Calculated properties

According to r²SCAN+rVV10, t-Hf0.5Zr0.5O2:Sc (P42/nmc) with 6.25% Sc on the cation sublattice and 1.56% charge-compensating V_O on the O sublattice (clamped to the polar phase's (001) plane at -2% biaxial strain, in its own lowest orientation, one quasi-random Hf15Zr15Sc2O63 cell) (remark: not checked against measurements) has a smallest of the three pseudocubic lattice parameters of 4.939 angstrom, a pseudocubic lattice parameter bpc, with apc ≤ bpc ≤ cpc of 5.100 angstrom and a longest pseudocubic lattice parameter of 5.136 angstrom.
At the DFT (LDA) level, antipolar Pbca-ZrO2 with 3.12% of the host cations replaced by scandium and 3.12% by niobium (stress-free, one quasi-random Zr30ScNbO64 cell) (remark: not checked against measurements) shows a smallest of the three pseudocubic lattice parameters of 4.978 angstrom, a pseudocubic lattice parameter bpc, with apc ≤ bpc ≤ cpc of 5.025 angstrom and a longest pseudocubic lattice parameter of 5.204 angstrom.
According to DFT (LDA), the tetragonal P42/nmc phase of ZrO2 with Sn on 6.25% of the cation sublattice and charge-uncompensated vacancies on 3.12% of the O sublattice (stress-free, one quasi-random Zr30Sn2O62 cell) (remark: not checked against measurements) has a smallest of the three pseudocubic lattice parameters of 5.040 angstrom, a pseudocubic lattice parameter bpc, with apc ≤ bpc ≤ cpc of 5.043 angstrom and a longest pseudocubic lattice parameter of 5.122 angstrom.
According to DFT-r2SCAN, t-phase (P42/nmc) HfO2 with an uncompensated O-vacancy concentration of 1.56% of O sites (stress-free, Hf32O63 cell) (remark: not checked against measurements) has a smallest of the three pseudocubic lattice parameters of 5.055 angstrom, a pseudocubic lattice parameter bpc, with apc ≤ bpc ≤ cpc of 5.055 angstrom and a longest pseudocubic lattice parameter of 5.197 angstrom.
According to DFT-r2SCAN, vacancy-compensated Y-doped ZrO2 in the antipolar Pbca structure, 6.25% Y on cation sites, 1.56% V_O on O sites (clamped to the polar phase's (111) plane at 0% biaxial strain, in its own lowest orientation, one quasi-random Zr30Y2O63 cell) (remark: not checked against measurements) has a smallest of the three pseudocubic lattice parameters of 5.068 angstrom, a pseudocubic lattice parameter bpc, with apc ≤ bpc ≤ cpc of 5.129 angstrom and a longest pseudocubic lattice parameter of 5.281 angstrom.
According to r²SCAN+rVV10, Ce-alloyed polar Pca2₁ ZrO2 with Ce on 6.25% of cation sites (clamped to the polar phase's (111) plane at -3% biaxial strain, in its own lowest orientation, one quasi-random Zr30Ce2O64 cell) (remark: not checked against measurements) has a smallest of the three pseudocubic lattice parameters of 5.050 angstrom, a pseudocubic lattice parameter bpc, with apc ≤ bpc ≤ cpc of 5.068 angstrom and a longest pseudocubic lattice parameter of 5.214 angstrom.
At the DFT-r2SCAN level, Si-alloyed polar Pca2₁ HfO2 with Si on 6.25% of cation sites (clamped to the polar phase's (001) plane at +2% biaxial strain, in its own lowest orientation, one quasi-random Hf30Si2O64 cell) (remark: not checked against measurements) shows a smallest of the three pseudocubic lattice parameters of 4.960 angstrom, a pseudocubic lattice parameter bpc, with apc ≤ bpc ≤ cpc of 5.097 angstrom and a longest pseudocubic lattice parameter of 5.404 angstrom.
According to DFT-PBEsol, non-polar orthorhombic (Pbcn) HfO2 with Zr on 25% of the cation sites, with the dopants filling adjacent cation planes in turn, normal to the polar phase's c axis (stress-free, Hf24Zr8O64 cell) has a smallest of the three pseudocubic lattice parameters of 4.924 angstrom, a pseudocubic lattice parameter bpc, with apc ≤ bpc ≤ cpc of 5.201 angstrom and a longest pseudocubic lattice parameter of 5.707 angstrom.
At the DFT-r2SCAN level, La,Y-codoped t-HfO2 (P42/nmc) with 6.25% La and 6.25% Y on the cation sublattice and 3.12% of O sites vacant for charge compensation (stress-free, one quasi-random Hf28La2Y2O62 cell) (remark: not checked against measurements; the tetragonal cell is distorted, and is tetragonal only on average) shows a smallest of the three pseudocubic lattice parameters of 5.129 angstrom, a pseudocubic lattice parameter bpc, with apc ≤ bpc ≤ cpc of 5.130 angstrom and a longest pseudocubic lattice parameter of 5.183 angstrom.
At the DFT (LDA) level, t-phase ZrO2 (space group P42/nmc) with 12.5 cation% Ti (stress-free, one quasi-random Zr28Ti4O64 cell) (remark: not checked against measurements) shows a smallest of the three pseudocubic lattice parameters of 5.002 angstrom, a pseudocubic lattice parameter bpc, with apc ≤ bpc ≤ cpc of 5.018 angstrom and a longest pseudocubic lattice parameter of 5.141 angstrom.
According to DFT-r2SCAN, t-phase HfO2 (space group P42/nmc) with 3.12 cation% C (stress-free, one quasi-random Hf31CO64 cell) (remark: not checked against measurements; the tetragonal cell is distorted, and is tetragonal only on average) has a smallest of the three pseudocubic lattice parameters of 5.058 angstrom, a pseudocubic lattice parameter bpc, with apc ≤ bpc ≤ cpc of 5.090 angstrom and a longest pseudocubic lattice parameter of 5.214 angstrom.
At the r²SCAN+rVV10 level, La,Sc-codoped m-Hf0.5Zr0.5O2 (P21/c), 3.12% La and 3.12% Sc per cation site, compensating V_O on 1.56% of O sites (stress-free, one quasi-random Hf15Zr15LaScO63 cell) (remark: not checked against measurements) shows a smallest of the three pseudocubic lattice parameters of 5.121 angstrom, a pseudocubic lattice parameter bpc, with apc ≤ bpc ≤ cpc of 5.217 angstrom and a longest pseudocubic lattice parameter of 5.288 angstrom.
At the r²SCAN+rVV10 level, Hf0.5Zr0.5O2 with the antipolar Pbca structure (clamped to the polar phase's (001) plane at 0% biaxial strain, in its own lowest orientation, one quasi-random Hf16Zr16O64 cell) (remark: not checked against measurements) shows a smallest of the three pseudocubic lattice parameters of 5.017 angstrom, a pseudocubic lattice parameter bpc, with apc ≤ bpc ≤ cpc of 5.040 angstrom and a longest pseudocubic lattice parameter of 5.250 angstrom.
According to DFT-PBEsol, t-Hf0.5Zr0.5O2:La (P42/nmc) with 6.25% La on the cation sublattice and 1.56% charge-compensating V_O on the O sublattice (clamped to the polar phase's (111) plane at -3% biaxial strain, in its own lowest orientation, one quasi-random Hf15Zr15La2O63 cell) (remark: not checked against measurements; the tetragonal cell is distorted, and is tetragonal only on average) has a smallest of the three pseudocubic lattice parameters of 5.146 angstrom, a pseudocubic lattice parameter bpc, with apc ≤ bpc ≤ cpc of 5.154 angstrom and a longest pseudocubic lattice parameter of 5.297 angstrom.
According to r²SCAN+rVV10, m-phase Hf0.5Zr0.5O2 (P21/c) with a silicon content of 6.25% of all cations (clamped to the polar phase's (001) plane at +3% biaxial strain, in its own lowest orientation, one quasi-random Hf15Zr15Si2O64 cell) (remark: not checked against measurements) has a smallest of the three pseudocubic lattice parameters of 5.099 angstrom, a pseudocubic lattice parameter bpc, with apc ≤ bpc ≤ cpc of 5.173 angstrom and a longest pseudocubic lattice parameter of 5.453 angstrom.
According to DFT-PBEsol, 12.5% Ce-substituted monoclinic HfO2, P21/c, with dopant layers occupying successive neighbouring cation planes perpendicular to c of the polar phase (stress-free, Hf28Ce4O64 cell) has a smallest of the three pseudocubic lattice parameters of 5.151 angstrom, a pseudocubic lattice parameter bpc, with apc ≤ bpc ≤ cpc of 5.225 angstrom and a longest pseudocubic lattice parameter of 5.321 angstrom.